Simulation summary

Within DFT (LDA), an ultrathin sheet of NbWSe4 (Pmmn, no. 59) (2 layers) is found to have an electronic density of states near the Fermi level (within about 0.2 eV) of 0.560 states/eV per atom.
Within DFT-PBE, a (11-20) slab of trigonal BaSi2 (P-3m1, no. 164) (4.1 Å film) (remark: doubtful) is found to have an electronic density of states near the Fermi level (within about 0.2 eV) of 0.469 states/eV per atom.
Within DFT-PBEsol, a (001) slab of Ti2CN (Pmmn, no. 59) (6.0 Å film) is found to have an electronic density of states near the Fermi level (within about 0.2 eV) of 0.631 states/eV per atom.
Within DFT-r2SCAN, a film, in (001) orientation, of Mo (about 11 Å thick, with W for the outermost Mo) is found to have an electronic density of states near the Fermi level (within about 0.2 eV) of 0.900 states/eV per atom.
Within DFT-PBEsol, the (110) surface of TiFe (Pm-3m) (12.4 Å film) is found to have an electronic density of states near the Fermi level (within about 0.2 eV) of 0.696 states/eV per atom.
Within DFT-PBEsol, a film, in (10-10) orientation, of MoP (about 14 Å thick) is found to have an electronic density of states near the Fermi level (within about 0.2 eV) of 0.533 states/eV per atom.
Within WC, a (100) slab of SrPd2Ge2 (I4/mmm, no. 139) (8.7 Å film) is found to have an electronic density of states near the Fermi level (within about 0.2 eV) of 0.585 states/eV per atom.
Within DFT-PBE, a (010) slab of W5Mo (Cmmm, no. 65) (9.0 Å film) is found to have an electronic density of states near the Fermi level (within about 0.2 eV) of 0.712 states/eV per atom.
Within DFT-PBEsol, a (11-20) slab of WC-type CrC (6.7 Å film) (remark: doubtful) is found to have an electronic density of states near the Fermi level (within about 0.2 eV) of 0.643 states/eV per atom.
A (101) slab of Zr2Rh (I4/mcm, no. 140) (8.4 Å film) was studied in WC, where its electronic density of states near the Fermi level (within about 0.2 eV) equals 1.264 states/eV per atom.
Sr2CuO3 (Immm, no. 71) was studied in DFT-PBEsol, where its electronic density of states near the Fermi level (within about 0.2 eV) equals 0.116 states/eV per atom.
Within DFT-PBEsol, a (10-10) slab of ZrN (P6_3/mmc, no. 194) (5.5 Å film) is found to have an electronic density of states near the Fermi level (within about 0.2 eV) of 0.436 states/eV per atom.
Within DFT (LDA), SrRu2As2 (I4/mmm, no. 139) is found to have an electronic density of states near the Fermi level (within about 0.2 eV) of 0.341 states/eV per atom.
Within r2SCAN+rVV10, an ultrathin sheet of HfVS4 (P2/m, no. 10) (2 layers) is found to have an electronic density of states near the Fermi level (within about 0.2 eV) of 0.300 states/eV per atom, an electron spin polarization in an energy window around EF of 93.46 % and a max. atomic spin moment ms of 1.238 μB.
A (11-20) slab of NiCo2Ge2 (P3m1, no. 156) (3.8 Å film) was studied in DFT (LDA), where its electronic density of states near the Fermi level (within about 0.2 eV) equals 1.198 states/eV per atom.
Within DFT-PBEsol, a (100) slab of SiC (Ama2, no. 40) (7.2 Å film) is found to have an electronic density of states near the Fermi level (within about 0.2 eV) of 0.200 states/eV per atom.